Calculated properties

Gd3FeO6 [Cmc2_1] was studied in r²SCAN, where its average volume per atom equals 14 Å³ per atom.